Relaxed structures from a DFT study of P substituting for Al at the coincidence interface of RuAl(110) with N-terminated TiN(111)

They can include metastable forms and reference structures, such as a clean host or a free molecule. Learned potentials proposed many of the starting structures, and made any amorphous part.

A periodic cell (Al77N84PRu78Ti63), relaxed in r2SCAN with the first 68 atoms held:
303
Lattice="-2.9827 8.4365 0 -17.8964 -4.2182 0 0.0428 -0.6317 20.9972" pbc="T T T"
Ti -6.276 -0.769 17.341
Ti -1.321 0.802 17.264
Ti -15.205 1.019 17.34
Ti -4.257 1.421 17.283
Ti -18.213 1.636 17.342
Ti -11.225 5.445 17.327
Ti -3.301 6.458 17.33
Ti -16.229 -4.036 17.393
Ti -11.24 -2.417 17.398
Ti -17.233 -1.185 17.447
Ti -9.238 -0.168 17.371
Ti -12.188 0.432 17.402
Ti -7.21 2.055 17.411
Ti -16.2 3.789 17.416
Ti -5.223 4.242 17.444
Ti -8.235 4.855 17.353
Ti -6.272 7.06 17.384
Ti -14.247 -1.791 17.511
Ti -10.185 2.658 17.452
Ti -13.209 3.204 17.458
Ti -2.273 3.633 17.485
N -17.883 -4.485 18.329
N -19.894 1.172 18.316
N -3.921 3.05 18.325
N -17.866 3.3 18.32
N -6.909 3.782 18.322
N -18.877 -1.853 18.401
N -2.942 0.342 18.428
N -14.887 2.618 18.404
N -9.933 4.431 18.433
N -4.916 5.973 18.383
N -15.898 -2.361 18.492
N -10.828 -0.698 18.526
N -16.986 0.495 18.493
N -5.899 0.877 18.505
N -8.864 1.602 18.53
N -11.845 2.06 18.506
N -12.892 4.904 18.521
N -12.853 -2.908 18.565
N -7.933 -1.406 18.616
N -13.88 -0.031 18.613
N -7.905 6.545 18.618
Ru -12.301 -0.96 19.931
Ru -15.267 -0.964 19.99
Ru -9.402 -0.799 20.03
Ru -6.415 -0.804 19.986
Al -1.974 1.276 20.005
Ru -18.279 -0.886 20.083
Ru -3.489 -0.833 20.1
Al -13.861 1.266 20.127
Ru -9.4 3.31 20.069
Ru -12.399 3.364 20.076
Al -10.833 5.459 20.068
Al -16.813 -3.007 20.161
Al -10.811 -3.02 20.215
Al -19.839 1.221 20.199
Al -16.813 1.253 20.227
Al -10.934 1.277 20.153
Al -7.927 1.266 20.227
Al -4.974 1.277 20.187
Ru -18.278 3.332 20.22
Ru -3.528 3.348 20.229
Ru -15.349 3.351 20.187
Ru -6.46 3.392 20.171
Al -7.901 5.463 20.235
Al -4.966 5.511 20.235
Ru -3.383 7.598 20.181
Al -13.825 -3.034 20.267
Ru -18.414 -2.36 1.169
Ru -15.413 -2.361 1.22
Ru -12.384 -2.338 1.232
Al -16.879 -0.257 1.244
Al -13.912 -0.263 1.247
Ru -15.367 1.83 1.183
Ru -12.414 1.828 1.158
Ru -9.449 1.831 1.208
Ru -18.373 1.864 1.207
Ru -6.46 1.861 1.22
Ru -3.459 1.891 1.181
Al -13.864 3.968 1.244
Al -10.922 3.962 1.208
Ru -12.387 6.109 1.188
Ru -9.463 6.094 1.155
Ru -6.481 6.091 1.248
Ru -3.481 6.078 1.211
Al -10.93 -0.248 1.262
Al -7.917 -0.242 1.281
Al -4.969 -0.233 1.273
Al -2.028 -0.243 1.261
Al -19.906 3.968 1.305
Al -16.865 3.971 1.319
Al -7.979 3.969 1.276
Al -4.991 3.983 1.347
Al -1.935 3.982 1.268
Al -16.912 -2.361 3.335
Al -10.911 -2.366 3.35
Ru -15.412 -0.263 3.339
Ru -12.411 -0.265 3.344
Al -19.874 1.867 3.339
Al -16.886 1.863 3.327
Al -13.903 1.85 3.32
Al -10.94 1.851 3.329
Al -7.94 1.856 3.343
Al -4.949 1.866 3.343
Al -1.994 1.864 3.327
Ru -15.375 3.972 3.35
Ru -12.409 3.959 3.322
Ru -9.452 3.961 3.332
Al -10.921 6.074 3.328
Al -7.973 6.075 3.333
Al -4.965 6.077 3.346
Al -13.903 -2.364 3.359
Ru -9.433 -0.256 3.365
Ru -18.381 -0.249 3.356
Ru -6.451 -0.248 3.356
Ru -3.482 -0.244 3.358
Ru -18.391 3.982 3.365
Ru -6.47 3.965 3.378
Ru -3.461 3.968 3.371
Ru -3.49 8.194 3.359
Ru -18.403 -2.359 5.441
Ru -9.439 -2.369 5.44
Al -13.913 -0.208 5.407
Ru -12.43 1.86 5.44
Ru -9.427 1.854 5.427
Al -16.877 3.914 5.412
Ru -9.444 6.072 5.449
Ru -6.464 6.077 5.442
Ru -15.353 -2.361 5.513
Ru -12.465 -2.375 5.538
Al -16.896 -0.259 5.478
Al -10.941 -0.263 5.464
Al -7.926 -0.254 5.476
Al -4.973 -0.251 5.476
Al -2.005 -0.251 5.464
Ru -18.388 1.855 5.465
Ru -15.405 1.853 5.456
Ru -6.441 1.861 5.47
Ru -3.482 1.863 5.483
Al -19.872 3.976 5.461
Al -13.907 3.966 5.469
Al -10.943 3.961 5.462
Al -7.957 3.965 5.462
Al -4.951 3.971 5.477
Al -1.987 3.966 5.483
Ru -3.47 6.078 5.457
P -13.912 -2.345 7.446
Al -16.995 -2.361 7.492
Al -13.967 1.844 7.535
Al -10.913 1.827 7.454
Al -16.907 1.86 7.548
Al -7.914 1.856 7.527
Al -10.925 6.057 7.526
Al -7.979 6.066 7.523
Al -4.957 6.068 7.535
Al -10.819 -2.377 7.551
Ru -15.373 -0.319 7.589
Ru -12.464 -0.326 7.59
Ru -9.427 -0.261 7.565
Ru -6.432 -0.268 7.647
Ru -3.502 -0.285 7.616
Ru -0.513 -0.283 7.566
Ru -18.411 -0.219 7.627
Al -19.861 1.879 7.552
Al -4.967 1.863 7.592
Al -2.017 1.853 7.558
Ru -12.444 3.922 7.617
Ru -18.314 4.042 7.569
Ru -15.418 4.01 7.609
Ru -9.437 3.959 7.584
Ru -6.441 3.994 7.593
Ru -3.466 3.995 7.646
Ru -15.417 -2.361 9.51
Ru -12.585 -2.419 9.476
Al -19.895 4.009 9.516
Ru -18.383 -2.4 9.625
Al -16.913 -0.295 9.573
Al -10.917 -0.347 9.58
Al -7.95 -0.266 9.563
Al -13.907 -0.172 9.647
Al -2.052 -0.228 9.579
Ru -12.319 1.841 9.559
Ru -9.397 1.801 9.627
Al -10.877 3.921 9.612
Al -7.926 3.924 9.57
Al -4.906 3.918 9.642
Ru -9.382 -2.413 9.693
Al -5.014 -0.264 9.726
Ru -3.443 1.829 9.721
Ru -15.469 1.859 9.702
Ru -6.441 1.887 9.724
Al -16.928 3.923 9.686
Al -1.971 3.916 9.683
Ru -18.484 1.94 9.787
Al -13.898 3.942 9.787
Ru -9.434 6.002 9.809
Ru -6.443 5.989 9.765
Ru -3.54 6.153 9.86
N -7.937 -1.337 11.184
N -0.003 -0.303 11.217
N -1.962 5.239 11.181
N -7.911 6.616 11.177
N -2.947 0.301 11.275
N -16.736 0.494 11.295
N -3.995 3.145 11.29
N -17.844 3.335 11.317
N -6.977 3.608 11.264
N -9.945 4.333 11.29
N -5.012 5.91 11.266
N -12.856 -2.956 11.414
N -15.85 -2.305 11.435
N -18.847 -1.614 11.389
N -10.905 -0.744 11.443
N -5.911 0.777 11.366
N -14.864 2.842 11.387
N -12.91 4.868 11.369
N -13.845 -0.176 11.507
N -8.93 1.43 11.474
N -11.921 2.168 11.463
Ti -13.565 1.584 12.316
Ti -2.629 2.004 12.335
Ti -5.654 2.55 12.344
Ti -19.492 2.788 12.293
Ti -14.516 -3.403 12.398
Ti -17.52 -2.794 12.367
Ti -9.573 -1.849 12.413
Ti -12.531 -1.262 12.438
Ti -7.607 0.354 12.441
Ti -10.616 0.978 12.356
Ti -16.501 2.165 12.361
Ti -8.63 3.157 12.386
Ti -3.647 4.778 12.391
Ti -6.599 5.376 12.427
Ti -4.598 7.63 12.396
Ti -15.526 -0.651 12.466
Ti -4.616 -0.236 12.466
Ti -18.533 -0.026 12.458
Ti -11.586 3.793 12.514
Ti -14.52 4.406 12.534
Ti -9.566 5.979 12.455
N -1.308 0.849 13.634
N -18.191 1.666 13.631
N -2.293 3.662 13.645
N -5.276 4.233 13.635
N -3.285 6.459 13.604
N -6.273 7.039 13.64
N -16.218 -4.007 13.659
N -11.22 -2.376 13.747
N -14.203 -1.807 13.737
N -17.193 -1.175 13.686
N -6.275 -0.792 13.685
N -9.244 -0.185 13.721
N -12.22 0.429 13.74
N -15.2 1.049 13.698
N -4.282 1.445 13.654
N -7.259 2.026 13.681
N -10.236 2.632 13.716
N -13.211 3.229 13.741
N -16.202 3.843 13.725
N -8.249 4.839 13.65
N -11.226 5.468 13.694
Ti -17.864 -4.539 14.814
Ti -2.967 0.265 14.84
Ti -15.88 -2.307 14.929
Ti -18.872 -1.709 14.864
Ti -7.902 -1.323 14.91
Ti -10.861 -0.721 14.929
Ti -13.869 -0.131 14.934
Ti -16.868 0.496 14.899
Ti -5.945 0.881 14.888
Ti -19.863 1.123 14.857
Ti -8.91 1.5 14.93
Ti -11.901 2.102 14.937
Ti -14.862 2.702 14.927
Ti -3.939 3.114 14.856
Ti -17.855 3.296 14.863
Ti -6.927 3.712 14.869
Ti -9.893 4.33 14.909
Ti -4.977 5.932 14.864
Ti -7.935 6.532 14.887
Ti -12.891 -2.902 14.974
Ti -12.873 4.944 14.955
N -1.64 -0.85 16.045
N -14.532 -3.432 16.126
N -17.535 -2.848 16.06
N -4.614 -0.257 16.103
N -18.536 -0.057 16.099
N -7.59 0.373 16.146
N -13.546 1.547 16.148
N -2.629 1.981 16.051
N -16.541 2.166 16.105
N -5.603 2.582 16.08
N -19.528 2.797 16.051
N -8.58 3.186 16.117
N -11.556 3.765 16.141
N -3.619 4.78 16.056
N -6.592 5.397 16.079
N -9.563 6.003 16.112
N -9.566 -1.828 16.155
N -12.554 -1.248 16.189
N -15.545 -0.675 16.165
N -10.564 0.978 16.159
N -14.528 4.363 16.156

A periodic cell (Al77N84PRu78Ti63), relaxed in r2SCAN with the first 68 atoms held:
303
Lattice="-2.9827 8.4365 0 -17.8964 -4.2182 0 0.0428 -0.6317 20.9972" pbc="T T T"
Ti -6.276 -0.769 17.341
Ti -1.321 0.802 17.264
Ti -15.205 1.019 17.34
Ti -4.257 1.421 17.283
Ti -18.213 1.636 17.342
Ti -11.225 5.445 17.327
Ti -3.301 6.458 17.33
Ti -16.229 -4.036 17.393
Ti -11.24 -2.417 17.398
Ti -17.233 -1.185 17.447
Ti -9.238 -0.168 17.371
Ti -12.188 0.432 17.402
Ti -7.21 2.055 17.411
Ti -16.2 3.789 17.416
Ti -5.223 4.242 17.444
Ti -8.235 4.855 17.353
Ti -6.272 7.06 17.384
Ti -14.247 -1.791 17.511
Ti -10.185 2.658 17.452
Ti -13.209 3.204 17.458
Ti -2.273 3.633 17.485
N -17.883 -4.485 18.329
N -19.894 1.172 18.316
N -3.921 3.05 18.325
N -17.866 3.3 18.32
N -6.909 3.782 18.322
N -18.877 -1.853 18.401
N -2.942 0.342 18.428
N -14.887 2.618 18.404
N -9.933 4.431 18.433
N -4.916 5.973 18.383
N -15.898 -2.361 18.492
N -10.828 -0.698 18.526
N -16.986 0.495 18.493
N -5.899 0.877 18.505
N -8.864 1.602 18.53
N -11.845 2.06 18.506
N -12.892 4.904 18.521
N -12.853 -2.908 18.565
N -7.933 -1.406 18.616
N -13.88 -0.031 18.613
N -7.905 6.545 18.618
Ru -12.301 -0.96 19.931
Ru -15.267 -0.964 19.99
Ru -9.402 -0.799 20.03
Ru -6.415 -0.804 19.986
Al -1.974 1.276 20.005
Ru -18.279 -0.886 20.083
Ru -3.489 -0.833 20.1
Al -13.861 1.266 20.127
Ru -9.4 3.31 20.069
Ru -12.399 3.364 20.076
Al -10.833 5.459 20.068
Al -16.813 -3.007 20.161
Al -10.811 -3.02 20.215
Al -19.839 1.221 20.199
Al -16.813 1.253 20.227
Al -10.934 1.277 20.153
Al -7.927 1.266 20.227
Al -4.974 1.277 20.187
Ru -18.278 3.332 20.22
Ru -3.528 3.348 20.229
Ru -15.349 3.351 20.187
Ru -6.46 3.392 20.171
Al -7.901 5.463 20.235
Al -4.966 5.511 20.235
Ru -3.383 7.598 20.181
Al -13.825 -3.034 20.267
Ru -18.412 -2.359 1.168
Ru -15.412 -2.362 1.219
Ru -12.383 -2.335 1.229
Al -16.874 -0.257 1.248
Al -13.912 -0.261 1.243
Ru -15.364 1.831 1.183
Ru -12.412 1.831 1.16
Ru -9.448 1.831 1.21
Ru -18.371 1.863 1.207
Ru -6.46 1.861 1.221
Ru -3.456 1.891 1.181
Al -13.867 3.97 1.244
Al -10.92 3.962 1.207
Ru -12.385 6.11 1.186
Ru -9.46 6.091 1.155
Ru -6.478 6.091 1.247
Ru -3.479 6.079 1.212
Al -10.93 -0.246 1.265
Al -7.91 -0.243 1.276
Al -4.968 -0.234 1.275
Al -2.027 -0.242 1.26
Al -19.901 3.967 1.308
Al -16.861 3.97 1.319
Al -7.974 3.968 1.274
Al -4.99 3.982 1.349
Al -1.934 3.982 1.267
Al -16.916 -2.361 3.328
Al -13.899 -2.362 3.34
Al -10.897 -2.36 3.335
Ru -15.4 -0.253 3.343
Ru -12.422 -0.243 3.342
Al -19.871 1.866 3.342
Al -16.881 1.863 3.328
Al -13.895 1.856 3.33
Al -10.932 1.852 3.343
Al -4.945 1.864 3.338
Al -1.989 1.863 3.331
Ru -12.409 3.952 3.318
Ru -9.441 3.954 3.329
Al -10.916 6.072 3.327
Al -7.969 6.074 3.332
Al -4.963 6.075 3.346
Ru -6.449 -0.25 3.358
Ru -18.378 -0.25 3.354
Ru -9.417 -0.245 3.356
Ru -3.476 -0.245 3.357
Al -7.945 1.856 3.355
Ru -18.381 3.974 3.369
Ru -15.375 3.966 3.353
Ru -6.469 3.963 3.381
Ru -3.455 3.967 3.371
Ru -3.489 8.192 3.358
Ru -15.398 -2.364 5.432
Ru -12.399 -2.375 5.446
Ru -9.423 -2.368 5.449
Al -10.923 -0.306 5.401
Ru -15.39 1.855 5.444
Al -10.933 4.009 5.404
Ru -6.461 6.072 5.444
Ru -18.403 -2.359 5.451
Al -16.894 -0.253 5.477
Al -13.899 -0.253 5.464
Al -4.965 -0.251 5.474
Al -2.005 -0.252 5.466
Al -7.928 -0.249 5.477
Ru -18.378 1.859 5.46
Ru -12.367 1.856 5.515
Ru -9.476 1.857 5.509
Ru -6.441 1.857 5.46
Ru -3.479 1.863 5.482
Al -19.88 3.969 5.46
Al -16.866 3.962 5.472
Al -13.886 3.954 5.47
Al -7.962 3.956 5.468
Al -4.95 3.969 5.474
Al -1.982 3.97 5.484
Ru -9.433 6.071 5.456
Ru -3.47 6.076 5.457
P -10.901 1.833 7.409
Al -16.917 -2.365 7.488
Al -10.864 -2.373 7.531
Al -13.874 -2.346 7.486
Al -16.904 1.864 7.548
Al -7.837 1.851 7.53
Al -7.984 6.045 7.525
Al -10.918 6.056 7.524
Al -4.955 6.071 7.537
Ru -15.398 -0.26 7.602
Ru -6.43 -0.281 7.643
Ru -3.505 -0.291 7.617
Ru -0.519 -0.277 7.572
Ru -18.413 -0.226 7.624
Ru -12.358 -0.196 7.577
Ru -9.457 -0.196 7.551
Al -14.005 1.847 7.551
Al -19.868 1.868 7.553
Al -4.962 1.858 7.588
Al -2.018 1.853 7.557
Ru -12.385 3.886 7.597
Ru -9.483 3.878 7.583
Ru -18.365 3.971 7.58
Ru -15.359 3.975 7.628
Ru -6.443 3.995 7.59
Ru -3.471 3.993 7.645
Ru -12.204 1.85 9.465
Al -19.905 4.012 9.528
Ru -18.388 -2.385 9.614
Ru -15.447 -2.354 9.581
Ru -12.466 -2.406 9.596
Al -10.882 -0.398 9.612
Al -16.923 -0.286 9.574
Al -7.952 -0.271 9.552
Al -13.865 -0.224 9.598
Al -2.054 -0.227 9.583
Ru -9.419 1.789 9.562
Al -7.93 3.915 9.561
Al -4.909 3.917 9.642
Al -16.925 3.977 9.628
Ru -9.377 -2.418 9.658
Al -5.01 -0.264 9.726
Ru -3.444 1.83 9.72
Ru -15.47 1.86 9.717
Ru -6.441 1.883 9.724
Al -1.976 3.923 9.677
Al -10.878 3.965 9.675
Ru -18.47 1.939 9.804
Al -13.846 3.895 9.779
Ru -9.417 5.996 9.803
Ru -6.445 5.983 9.765
Ru -3.54 6.153 9.862
N -7.945 -1.332 11.178
N -0.006 -0.313 11.226
N -1.964 5.239 11.181
N -7.909 6.621 11.18
N -2.948 0.301 11.277
N -16.746 0.496 11.297
N -3.998 3.145 11.288
N -17.839 3.346 11.301
N -6.978 3.61 11.258
N -9.937 4.347 11.315
N -5.015 5.91 11.266
N -18.851 -1.622 11.388
N -5.913 0.779 11.366
N -8.948 1.444 11.439
N -11.924 2.164 11.426
N -14.851 2.837 11.389
N -12.881 4.861 11.352
N -12.864 -2.959 11.458
N -15.874 -2.309 11.473
N -10.926 -0.744 11.463
N -13.848 -0.18 11.481
Ti -13.557 1.572 12.302
Ti -2.633 2.004 12.336
Ti -16.5 2.175 12.35
Ti -5.658 2.554 12.346
Ti -19.489 2.783 12.288
Ti -14.524 -3.411 12.396
Ti -17.538 -2.798 12.383
Ti -9.565 -1.849 12.405
Ti -7.618 0.362 12.426
Ti -10.619 0.98 12.358
Ti -8.632 3.154 12.377
Ti -3.651 4.777 12.392
Ti -6.601 5.38 12.428
Ti -4.602 7.626 12.4
Ti -12.545 -1.25 12.47
Ti -15.526 -0.646 12.46
Ti -4.62 -0.234 12.468
Ti -18.536 -0.028 12.455
Ti -11.585 3.786 12.525
Ti -14.514 4.407 12.518
Ti -9.567 5.986 12.459
N -1.313 0.848 13.639
N -18.19 1.666 13.628
N -2.296 3.662 13.646
N -5.278 4.233 13.635
N -8.252 4.84 13.65
N -3.287 6.458 13.605
N -6.276 7.04 13.642
N -16.221 -4.012 13.666
N -11.217 -2.379 13.749
N -14.209 -1.806 13.742
N -17.197 -1.173 13.691
N -6.28 -0.785 13.683
N -9.246 -0.182 13.712
N -12.224 0.436 13.738
N -15.199 1.049 13.695
N -4.285 1.446 13.655
N -7.264 2.027 13.675
N -10.236 2.63 13.712
N -13.209 3.228 13.737
N -16.199 3.84 13.729
N -11.229 5.469 13.693
Ti -17.865 -4.542 14.816
Ti -2.969 0.266 14.841
Ti -15.88 -2.305 14.933
Ti -18.877 -1.708 14.866
Ti -7.906 -1.321 14.905
Ti -10.861 -0.721 14.93
Ti -13.874 -0.128 14.938
Ti -16.87 0.498 14.897
Ti -5.948 0.882 14.887
Ti -19.864 1.122 14.857
Ti -8.913 1.504 14.923
Ti -11.902 2.099 14.939
Ti -14.857 2.702 14.923
Ti -3.942 3.114 14.856
Ti -17.857 3.295 14.861
Ti -6.929 3.713 14.868
Ti -9.894 4.332 14.909
Ti -4.98 5.93 14.866
Ti -7.938 6.536 14.889
Ti -12.891 -2.905 14.977
Ti -12.875 4.946 14.954
N -1.642 -0.85 16.046
N -14.533 -3.433 16.126
N -17.537 -2.849 16.061
N -4.617 -0.255 16.103
N -18.537 -0.057 16.099
N -7.592 0.373 16.144
N -13.547 1.548 16.149
N -2.631 1.981 16.052
N -16.54 2.166 16.104
N -5.605 2.583 16.08
N -19.528 2.795 16.051
N -8.581 3.186 16.116
N -11.557 3.766 16.14
N -3.62 4.78 16.056
N -6.594 5.398 16.079
N -9.565 6.004 16.111
N -9.566 -1.828 16.154
N -12.554 -1.248 16.189
N -15.547 -0.674 16.166
N -10.563 0.978 16.159
N -14.529 4.363 16.155

A periodic cell (Al77N84PRu78Ti63), relaxed in r2SCAN with the first 68 atoms held:
303
Lattice="-2.9827 8.4365 0 -17.8964 -4.2182 0 0.0428 -0.6317 20.9972" pbc="T T T"
Ti -6.276 -0.769 17.341
Ti -1.321 0.802 17.264
Ti -15.205 1.019 17.34
Ti -4.257 1.421 17.283
Ti -18.213 1.636 17.342
Ti -11.225 5.445 17.327
Ti -3.301 6.458 17.33
Ti -16.229 -4.036 17.393
Ti -11.24 -2.417 17.398
Ti -17.233 -1.185 17.447
Ti -9.238 -0.168 17.371
Ti -12.188 0.432 17.402
Ti -7.21 2.055 17.411
Ti -16.2 3.789 17.416
Ti -5.223 4.242 17.444
Ti -8.235 4.855 17.353
Ti -6.272 7.06 17.384
Ti -14.247 -1.791 17.511
Ti -10.185 2.658 17.452
Ti -13.209 3.204 17.458
Ti -2.273 3.633 17.485
N -17.883 -4.485 18.329
N -19.894 1.172 18.316
N -3.921 3.05 18.325
N -17.866 3.3 18.32
N -6.909 3.782 18.322
N -18.877 -1.853 18.401
N -2.942 0.342 18.428
N -14.887 2.618 18.404
N -9.933 4.431 18.433
N -4.916 5.973 18.383
N -15.898 -2.361 18.492
N -10.828 -0.698 18.526
N -16.986 0.495 18.493
N -5.899 0.877 18.505
N -8.864 1.602 18.53
N -11.845 2.06 18.506
N -12.892 4.904 18.521
N -12.853 -2.908 18.565
N -7.933 -1.406 18.616
N -13.88 -0.031 18.613
N -7.905 6.545 18.618
Ru -12.301 -0.96 19.931
Ru -15.267 -0.964 19.99
Ru -9.402 -0.799 20.03
Ru -6.415 -0.804 19.986
Al -1.974 1.276 20.005
Ru -18.279 -0.886 20.083
Ru -3.489 -0.833 20.1
Al -13.861 1.266 20.127
Ru -9.4 3.31 20.069
Ru -12.399 3.364 20.076
Al -10.833 5.459 20.068
Al -16.813 -3.007 20.161
Al -10.811 -3.02 20.215
Al -19.839 1.221 20.199
Al -16.813 1.253 20.227
Al -10.934 1.277 20.153
Al -7.927 1.266 20.227
Al -4.974 1.277 20.187
Ru -18.278 3.332 20.22
Ru -3.528 3.348 20.229
Ru -15.349 3.351 20.187
Ru -6.46 3.392 20.171
Al -7.901 5.463 20.235
Al -4.966 5.511 20.235
Ru -3.383 7.598 20.181
Al -13.825 -3.034 20.267
Ru -18.414 -2.361 1.166
Ru -15.413 -2.363 1.22
Ru -12.383 -2.339 1.231
Al -16.876 -0.257 1.248
Al -13.914 -0.263 1.243
Ru -15.366 1.832 1.181
Ru -12.414 1.829 1.159
Ru -9.449 1.827 1.209
Ru -18.374 1.861 1.206
Ru -6.46 1.86 1.22
Ru -3.458 1.89 1.182
Al -13.865 3.968 1.245
Al -10.917 3.961 1.205
Ru -12.386 6.107 1.188
Ru -9.463 6.092 1.157
Ru -6.481 6.09 1.248
Ru -3.481 6.078 1.212
Al -10.932 -0.25 1.265
Al -7.912 -0.244 1.276
Al -4.969 -0.234 1.275
Al -2.03 -0.243 1.26
Al -19.902 3.966 1.308
Al -16.87 3.969 1.314
Al -7.98 3.967 1.278
Al -4.991 3.981 1.348
Al -1.937 3.981 1.266
Al -16.923 -2.362 3.321
Ru -15.402 -0.255 3.342
Ru -12.424 -0.263 3.342
Al -10.935 1.847 3.331
Al -19.875 1.865 3.341
Al -16.885 1.86 3.326
Al -13.902 1.854 3.321
Al -7.943 1.853 3.345
Al -4.95 1.863 3.342
Al -1.992 1.861 3.332
Ru -15.386 3.972 3.345
Ru -12.4 3.964 3.316
Ru -9.453 3.959 3.334
Al -10.928 6.07 3.34
Al -7.973 6.072 3.332
Al -4.966 6.074 3.347
Al -13.892 -2.365 3.352
Al -10.901 -2.366 3.354
Ru -18.384 -0.251 3.352
Ru -9.421 -0.267 3.357
Ru -6.453 -0.251 3.358
Ru -3.481 -0.246 3.359
Ru -18.383 3.972 3.37
Ru -6.47 3.961 3.378
Ru -3.46 3.966 3.371
Ru -3.494 8.191 3.357
Ru -15.403 -2.369 5.417
Al -10.927 -0.207 5.399
Ru -12.43 1.851 5.446
Ru -9.422 1.857 5.44
Al -13.904 3.903 5.402
Ru -9.451 6.07 5.445
Ru -6.464 6.074 5.444
Ru -18.406 -2.363 5.452
Ru -12.347 -2.377 5.526
Ru -9.486 -2.381 5.528
Al -16.905 -0.261 5.472
Al -13.902 -0.269 5.462
Al -7.936 -0.263 5.478
Al -4.973 -0.255 5.476
Al -2.007 -0.253 5.468
Ru -15.408 1.848 5.453
Ru -18.38 1.858 5.459
Ru -6.443 1.854 5.471
Ru -3.483 1.861 5.483
Al -19.886 3.965 5.458
Al -16.86 3.968 5.47
Al -10.948 3.959 5.462
Al -7.956 3.966 5.462
Al -4.955 3.967 5.475
Al -1.985 3.968 5.483
Ru -3.475 6.074 5.457
Al -16.913 -2.364 7.486
Al -13.974 -2.362 7.481
P -10.861 -2.36 7.515
Al -13.942 1.842 7.535
Al -10.917 1.836 7.461
Al -7.918 1.838 7.523
Al -16.901 1.872 7.549
Al -10.854 6.053 7.545
Al -7.98 6.06 7.521
Al -4.961 6.068 7.537
Ru -9.474 -0.352 7.554
Ru -12.365 -0.343 7.588
Ru -6.44 -0.269 7.645
Ru -3.508 -0.288 7.619
Ru -0.52 -0.279 7.574
Ru -18.416 -0.227 7.622
Ru -15.406 -0.243 7.586
Al -19.873 1.862 7.553
Al -4.969 1.859 7.595
Al -2.021 1.852 7.558
Ru -9.445 3.945 7.584
Ru -18.365 3.956 7.574
Ru -15.318 4.037 7.621
Ru -12.49 4.008 7.598
Ru -6.444 3.987 7.592
Ru -3.474 3.991 7.644
Ru -12.41 -2.432 9.502
Al -19.907 4.006 9.527
Ru -18.385 -2.384 9.611
Ru -15.457 -2.357 9.593
Ru -9.49 -2.428 9.582
Al -16.92 -0.283 9.565
Al -13.892 -0.259 9.591
Al -10.891 -0.271 9.625
Al -7.968 -0.296 9.553
Al -2.055 -0.226 9.583
Ru -12.325 1.837 9.553
Ru -9.381 1.786 9.611
Al -10.9 3.914 9.613
Al -7.926 3.923 9.565
Al -4.914 3.911 9.642
Al -16.921 3.985 9.627
Al -5.022 -0.271 9.727
Ru -3.444 1.829 9.723
Ru -15.473 1.868 9.697
Ru -6.45 1.877 9.725
Al -1.978 3.923 9.676
Ru -18.467 1.939 9.808
Ru -9.443 5.988 9.809
Ru -6.447 5.986 9.767
Al -13.861 3.851 9.877
Ru -3.546 6.15 9.861
N -7.936 -1.333 11.193
N -0.005 -0.315 11.227
N -1.964 5.24 11.181
N -7.91 6.623 11.182
N -2.946 0.302 11.278
N -16.748 0.5 11.289
N -3.998 3.146 11.29
N -17.835 3.349 11.3
N -6.979 3.612 11.262
N -9.955 4.338 11.289
N -12.892 4.873 11.35
N -5.015 5.911 11.268
N -12.84 -2.952 11.415
N -18.851 -1.623 11.387
N -5.91 0.779 11.365
N -14.853 2.836 11.395
N -15.871 -2.31 11.484
N -10.909 -0.745 11.451
N -13.837 -0.175 11.475
N -8.936 1.44 11.477
N -11.926 2.171 11.468
Ti -13.559 1.573 12.325
Ti -2.632 2.005 12.337
Ti -16.499 2.177 12.347
Ti -5.658 2.554 12.345
Ti -19.486 2.785 12.289
Ti -14.509 -3.408 12.383
Ti -17.538 -2.798 12.383
Ti -9.564 -1.846 12.393
Ti -12.538 -1.253 12.449
Ti -15.522 -0.643 12.449
Ti -7.61 0.359 12.435
Ti -10.616 0.987 12.364
Ti -8.635 3.163 12.379
Ti -3.651 4.778 12.393
Ti -6.604 5.381 12.428
Ti -9.572 5.985 12.449
Ti -4.601 7.627 12.398
Ti -4.619 -0.233 12.467
Ti -18.535 -0.027 12.452
Ti -11.583 3.797 12.52
Ti -14.526 4.416 12.545
N -1.312 0.849 13.639
N -18.189 1.666 13.626
N -2.293 3.663 13.645
N -5.277 4.234 13.636
N -8.252 4.842 13.65
N -3.286 6.459 13.606
N -6.275 7.04 13.643
N -16.217 -4.01 13.664
N -11.218 -2.375 13.747
N -14.202 -1.804 13.735
N -17.194 -1.171 13.689
N -6.275 -0.789 13.686
N -9.243 -0.183 13.719
N -12.222 0.432 13.739
N -15.2 1.049 13.696
N -4.284 1.447 13.656
N -7.26 2.029 13.68
N -10.236 2.634 13.717
N -13.21 3.233 13.744
N -16.201 3.845 13.724
N -11.228 5.472 13.692
Ti -17.863 -4.541 14.816
Ti -2.967 0.267 14.841
Ti -15.878 -2.303 14.929
Ti -18.876 -1.707 14.867
Ti -7.903 -1.321 14.909
Ti -10.861 -0.722 14.927
Ti -13.872 -0.128 14.935
Ti -16.869 0.499 14.895
Ti -5.945 0.883 14.89
Ti -19.864 1.123 14.857
Ti -8.909 1.504 14.928
Ti -11.903 2.104 14.94
Ti -14.859 2.703 14.929
Ti -3.94 3.115 14.856
Ti -17.855 3.3 14.857
Ti -6.927 3.714 14.869
Ti -9.892 4.332 14.909
Ti -4.978 5.931 14.867
Ti -7.937 6.534 14.89
Ti -12.892 -2.9 14.975
Ti -12.873 4.947 14.956
N -1.64 -0.85 16.046
N -14.533 -3.431 16.125
N -17.535 -2.847 16.059
N -4.615 -0.255 16.103
N -18.536 -0.056 16.098
N -7.591 0.374 16.145
N -13.546 1.548 16.149
N -2.63 1.982 16.052
N -16.541 2.167 16.104
N -5.604 2.583 16.08
N -19.527 2.796 16.05
N -8.58 3.187 16.117
N -11.556 3.767 16.14
N -3.619 4.781 16.056
N -6.592 5.398 16.08
N -9.564 6.004 16.112
N -9.566 -1.826 16.155
N -12.555 -1.247 16.189
N -15.546 -0.674 16.164
N -10.563 0.978 16.158
N -14.529 4.365 16.156
